Computed values

When the initial uptake of methoxo(methyl)bis(methylcyclopentadienyl)hafnium after the inhibitor aniline (100 Pa; a full layer wherever it stays) on pristine W(110) compared with an amorphous Si$_3$N$_4$ surface carrying 4.3 NH$_2$ and 4.3 NH groups per nm² (at 10 Pa precursor) is calculated with transition-state theory on r2SCAN+rVV10 (no better than guessing on published processes) (remark: this method missed its lab check on sticking probabilities; first steps on ideal surfaces, not a film's selectivity; one patch of a glass that a learned potential made; the slab has a lower form; this approach missed its lab check on selectivity; uptake on W(110) may be too high), the log10(R_W(110)/R_Si$_3$N$_4$) for uptake at 150 °C is 6.2, the log10(R_W(110)/R_Si$_3$N$_4$) for uptake at 250 °C is 5.2 and the log10(R_W(110)/R_Si$_3$N$_4$) for uptake at 350 °C is 4.5.

When the aqueous equilibrium [Ce(C2HO4)(H2O)7]²⁺ ⇌ [Ce(C2O4)(H2O)6]⁺ + H2O + H⁺ (ligand, in any protonation state: oxalate) is calculated with ωB97M-V/SMD//B3LYP-D4 with no outer waters and a literature proton hydration energy (remark: this method missed its lab check; the method's mean absolute error on like measurements is 4.1 log units), the acid dissociation constant (pKa) at 25 °C is -2.2 and the ΔG° of reaction at 25 °C is -12.7 kJ/mol.

We ran r2SCAN+rVV10 on an adatom of Cu on free-standing monolayer 2H-WS2 (remark: not checked against measurements) and found that its binding energy of the free neutral atom to the sheet (positive if bound) is 1.46 eV.

We ran CCSD(T)//ωB97X-D3(BJ) on the gas-phase electron–SnBr$_2$I collision process yielding the SnBrI⁺ fragment ion, a neutral Br atom and 2 free electrons (remark: not checked against measurements) and found that its thermochemical threshold at 0 K is 10.54 eV.

When the reaction CH3NC(CH3)NCH* → CH3NC(CH3)N* + CH* on Ru/Si-terminated CsCl-type RuSi(110) is calculated with rev-vdW-DF2 (remark: this method missed its lab check), the activation energy from the adsorbed reactant is 0.95 eV.

We ran harmonic transition-state theory on rev-vdW-DF2 on on Mo(111), the step SiH$_3$OC(CH$_3$)(CHC(CH$_3$)(O))(a) → acac(a) + SiH$_3$(a) (acac: acetylacetonate) (remark: this method missed its lab check on barriers; a lower, chelated state may have been missed; it probably has a faster way to split; only an estimate, as no saddle converged) and found that its 200 °C forward rate constant, log10(k/s⁻¹) is 12.1, its 300 °C forward rate constant, log10(k/s⁻¹) is 12.2 and its 400 °C forward rate constant, log10(k/s⁻¹) is 12.3.

When the reaction O-H* + Hf(NEtMe)4 → O-Hf(NEtMe)3* + HNEtMe (Hf(NEtMe)4 = tetrakis(ethylmethylamido)hafnium) at a full inhibitor layer of acetic acid (bound by AcOH + OH* → C2H3O2* + H2O; 6.7 per nm²), less one molecule per cell, on amorphous HfO2 with 6.7 OH per nm² (1.19 nm² cell) is calculated with r2SCAN+rVV10 (remark: not checked against measurements; a surface atom is drawn up, over an unknown barrier; crowded by its periodic images; from a constrained structure, not a true saddle; one patch of a glass that a learned potential made; the true top may be higher), the surface reaction barrier starting from the adsorbed state is 0.94 eV.

When the gas-phase dissociative ionization e⁻ + Mo(EtCp)(CO)2(NO) → Mo(CO)2(NO) + EtCp⁺ + 2 e⁻ is calculated with ωB97M-V//ωB97X-D3(BJ) (remark: not checked against measurements; the double hybrid and the other functionals disagree; a ground state's spin is unsure), the thermochemical threshold at 0 K is 13.06 eV.

When slip by [100] on (011) in MoSi2 [I4/mmm] (between atomic planes 0.95 Å apart, under 3% compressive strain along the plane's normal, counting the work against that constant stress) is calculated with PBEsol on r2SCAN geometries (remark: not checked against measurements), the unstable stacking energy, atoms relaxed only perpendicular to the fault plane is 2561 mJ/m².

When an O atom (bonded to 2 In and 2 Zn; 3.67 Å from the defect) at interstitial H (charge -1; as a hydroxyl; nearest metals Ga at 2.3 Å, Zn at 2.5 Å, Zn at 2.6 Å, In at 3.0 Å and Zn at 3.1 Å) in non-crystalline InGaZnO$_4$ formed by cooling at 3 kelvin per picosecond is calculated with r²SCAN (remark: not checked against measurements; a learned potential made the glass; it may ionize in a larger cell; metals trap two of the electrons, and in HSE06 such forms are almost never as stable as charge +1; without the cell's charged background, about 0.2 eV higher per unit of positive charge; with the core hole its sign may differ), the O 1s XPS binding energy shift (initial-state approximation) referenced to the mean of all O sites in the defect-free film is -0.15 eV and the initial-state O 1s core-level binding energy shift relative to the same atom in the defect-free structure is 0.10 eV.

When Al at the Σ11 (113)[1$\bar{1}$0] symmetric tilt grain boundary in fcc Cu (1.18 solute atoms/nm²) is calculated with GGA-PBEsol (remark: the same calculation in r2SCAN missed its lab check), the energy change on moving the solute from its most stable bulk Cu site to the most stable segregation site (negative if bound) is -0.12 eV.

We ran PBEsol ΔSCF on r2SCAN+rVV10 geometries on a surface Ru atom (bonded to H and 9 Ru, and to Se of the adsorbate; 1.1 Å below the adsorbate-free surface's top heavy atom) beside reacted H2Se (split into HSe (on Ru) and H (on Ru)) on O-precovered Ru(0001) (0.25 ML, hcp sites, 2×2) (surface coverage 0.99 nm⁻²) (remark: its lab check passed, but had no case like this; other products may be lower) and found that its E$_B$(Ru 3d5/2) (E$_F$ = 0, calibrated to one experimental line) is 279.68 eV and its ruthenium 3d5/2 core-electron binding energy shift (ΔCEBE) from the same level in the substrate is -0.32 eV.

When W diffusing interstitially in germanium (path: the lowest for long-range travel, charge 0) is calculated with r²SCAN (remark: a change of spin could lower the barrier; a rival form or path lies close; this method missed its lab check), the migration volume (positive if pressure raises the barrier) is 18.9 Å³, the lowest slope of migration energy vs. tensile biaxial strain in the (001) plane among hop orientations is -114 meV/%, the highest slope of migration energy vs. tensile biaxial strain in the (001) plane among hop orientations is -103 meV/%, the min. dE_m/dε over orientations (uniaxial stress ∥ [110], tensile ε > 0) is -82 meV/% and the max. dE_m/dε over orientations (uniaxial stress ∥ [110], tensile ε > 0) is -30 meV/%.

We ran GGA-PBEsol on the band of the O-H stretch of OH bonded to two In (one mode per cell) at the reacting site before the step O-H* + MoO2Cl2 → O-MoO2Cl* + HCl on In$_2$O$_3$(111) (bixbyite, hydroxylated, 3.4 bridging OH/nm²) (slab model with a cell area of 1.8 nm²) (remark: not checked against measurements; rough, from few k-points) and found that its integrated IR absorption intensity per cell, summed over both in-plane polarisations is 0.4 km/mol.

We ran HSE06-D3(BJ)//r2SCAN+rVV10 with a CCSD(T) cluster correction on the etch step (*Si)2SiCl2 + HF(g) → (*Si)SiCl2F + *SiH (HF breaking the Si-Si back bond; once the site has reacted with 1 Cl2) on Cl-Si(100) surface (2×1, 1 Cl on each dimer atom) (lateral cell size: 1.18 nm²) (remark: r2SCAN+rVV10 missed its lab check on barriers; includes the strain of a crowded layer) and found that its E$_{act}$ (adsorbed reactants → TS) is 1.43 eV, its ΔE‡ measured from the separated reactants is 1.31 eV, its backward barrier is 3.10 eV and its ΔE‡_overall (maximum of E$_j$ − E$_i$ with state j after state i) is 1.43 eV.

When SiI2 adsorbed on Co/Si-terminated CoSi2(110) is calculated with optB88-vdW//rev-vdW-DF2 (remark: the same calculation in rev-vdW-DF2 missed its lab check on binding energies; an adsorbate has partly split), the harmonic ΔG$_{ads}$ at 200 °C, 10 Pa is -1.23 eV, the harmonic ΔG$_{ads}$ at 300 °C, 10 Pa is -0.96 eV and the harmonic ΔG$_{ads}$ at 400 °C, 10 Pa is -0.70 eV.